DFT results

- PdCuAl2 (space group Fm-3m, cubic), (110) facet, 6.4 Å slab: DFT-r2SCAN (remark: doubtful) work function 4.76 eV
- β-PtO2 (space group Pnnm), (100) surface, 13.4 Å film: DFT (LDA) work function 7.01 eV
- TaRh2 (space group Cmcm, orthorhombic), (001) facet, 7.8 Å slab: DFT-HSE06 work function 4.58 eV
- La2Zr3Zn2, (11-20) thin film, film thickness ~8 Å, plane indexed on the ordered lattice: DFT-PBEsol work function 3.38 eV
- Ta2W9Mo, (10-10) film, about 8 Å thick ({211} on the underlying cubic axes), with Nb for the outermost W: DFT-r2SCAN work function 3.65 eV
- LaAg2Zn2 (space group I4/mmm, tetragonal), (100) facet, 6.4 Å slab: DFT-r2SCAN work function 3.43 eV
- BaPdZnAl (space group R3m, rhombohedral), (11-20) facet, 6.5 Å slab: DFT-HSE06 work function 2.34 eV
- Nb2Rh5Pt5 (space group C2/m), (100) surface, 15.6 Å film: DFT-PBEsol work function 4.70 eV
- Ta5W6Mo (space group Immm), (001) surface, 13.5 Å film: HSEsol work function 4.96 eV
- Fe5Pt4Pd (space group P4/mmm, tetragonal), (110) facet, 7.6 Å slab: DFT-PBEsol work function 5.02 eV
- Ni4Zn, (110) thin film, slab thickness ca. 12 Å, Miller indices {210} in the underlying cubic lattice, Pt substitution at the outermost Ni positions: DFT-r2SCAN (remark: doubtful) work function 4.92 eV
- YAlSi (space group I41md, tetragonal), (110) facet, 7.2 Å slab: DFT-PBEsol work function 3.97 eV